First-principles data

O-site N (site 3 of 3) in vanadium pentoxide (#14) (10% N) was studied in DFT-LDA, where its computed largest spacing between adjacent energy levels near the Fermi level equals 0.947 eV and its computed HOMO-LUMO gap equals 0.208 eV. Measurements on undoped V2O5 (Pmmn) find a band gap of 2.23 eV.
Vanadium-site Sb in L12 VRh$_3$ (1 in 8) was studied in r2SCAN+SOC, where its substitutional energy equals 0.6 eV.
Within HSE, the (100) facet of LaPdAuSn$_2$ (#129) (4.6 Å film) is found to have a density of states within about 0.2 eV of the Fermi energy of 0.557 states/eV per atom.
Within HSE, the (100) facet of SrInP (#62) (14.8 Å film) (remark: doubtful: this k-mesh is coarse for a metal) is found to have a vacuum work function of 4.1 eV.
Within r²SCAN, the (100) facet of AgCu$_2$Al$_2$ (#127) (10.7 Å film) is found to have a surface energy σ of 1.2 J m-2.
Within GGA-PBEsol, N-site P (site 3 of 3) in HfTa$_5$N$_6$ (#164) (1 in 24) is found to have a substitutional energy of 2.6 eV.
The neutral chlorine vacancy in Cs2PtCl2Br2 (Pmm2) (28-atom cell) was studied in r2SCAN+D3(BJ)-ATM, where its net μ$_{spin}$ per cell equals 1 Bohr magnetons and its highest spin moment of any atom equals 0.510 Bohr magnetons.
A (100) surface slab of SrB$_2$C$_2$ (about 8 Å thick ({110} on the underlying tetragonal axes), with Ga for the outermost B) was studied in GGA-PBEsol, where its vacuum work function equals 4.2 eV.
Within GGA-PBEsol, RbPdF$_6$ (#166) is found to have a computed band gap of 0.0 eV.
Hf$_2$ZrTiSe$_8$ (#10) was studied in HSE06+D3, where its computed smallest direct gap equals 0.878 eV.
The (010) surface of CoNiAl3 (Imm2) (5.5 Å film) was studied in GGA-PBEsol, where its average nearest-neighbor distance ⟨d$_{NN}$⟩ equals 2.409 Å, its film thickness measured between the outermost atomic centers equals 4.163 Å and its min. internuclear distance equals 2.339 Å.
Te-site Sb (site 1 of 7) in ordered WS$_{0.25}$Te$_{1.75}$ (#156) (1 in 28) was studied in SevenNet-l3i5 (machine-learned potential) (remark: doubtful: it includes the strain energy of another functional's geometry), where its substitutional energy equals 0.6 eV.
Within MACE-MPA-0 (machine-learned potential), the (11-20) facet of ordered Hf$_{0.5}$Zr$_{0.5}$B$_2$ (#191) (6.3 Å film) is found to have a surface energy σ of 3.0 J m-2.
O-site Se (site 2 of 3) in sulfur trioxide (#14) (1 in 24) was studied in vdW-DF-cx (remark: doubtful: it includes the strain energy of another functional's geometry), where its substitutional energy equals 3.1 eV.
CaIr$_4$Si$_2$ (#136) was studied in PET-OMat-S (machine-learned potential), where its cell volume per atom equals 16 Å³/atom.
Mn substituting for V in TiVMo2N4 (P3m1) (1 in 4) was studied in HSE (remark: doubtful: the cells may differ in a second way, such as a distortion that only some of them made, so their differences needn't come from the stated change), where its density of states within about 0.4 eV of the Fermi energy equals 0.302 states/eV per atom.